DFT results

- a-SiO2 terminated by OH at an areal density of 4.1 nm⁻², band of the Si-O stretch of OH bonded to Si (mixed with the motion of the slab's own bonds; the lower in wavenumber of 2 such; 2 modes per cell) at the reacting site before the step O-H* + O-HfBr3* → (O)2HfBr2* + HBr (earlier: HfBr4 binds at O-H and loses Br as HBr), lateral cell size 1.5 nm²: rev-vdW-DF2 (remark: such values missed their lab check in r2SCAN+rVV10; one small patch, and a learned potential made the glass) harmonic wavenumber (intensity-weighted mean) 945 cm-1
- β-Si3N4(0001) with 6.0 NH2 and 6.0 NH per nm², band of the wag of NH2 bonded to Hf (2 modes per cell) at the reacting site before the step N-H* + N-Hf(NH2)3* → (N)2Hf(NH2)2* + NH3 (earlier: HfCl4 binds at N-H and loses Cl as HCl, then NH3 replaces the grafted group's Cl with NH2, releasing HCl (three times)), 1.5 nm² cell: rev-vdW-DF2 (remark: such values missed their lab check in r2SCAN+rVV10; less sure, as it couples to atoms that were held) harmonic wavenumber (intensity-weighted mean) 457 cm-1
- wurtzite GaN, complex of B substituting for Ga and Mn substituting for Ga, charge -1, C1 symmetry, local vibrational mode: the highest of 7, mainly a stretch of N-B: PBEsol at r2SCAN's lattice harmonic wavenumber 801 cm-1
- hydroxylated α-Al2O3(0001), with 15.3 bridging OH per nm², band of the bend of OH bonded to two Al and Ru (the lower in wavenumber of 2 such; one mode per cell) at the reacting site after the step Ru(dmbd)(CO)3 → Ru(dmbd)(CO)2* + CO (dmbd = 2,3-dimethylbutadiene), 1.4 nm² cell: rev-vdW-DF2 (remark: such values missed their lab check in r2SCAN+rVV10; the product may have lower forms) harmonic wavenumber 840 cm-1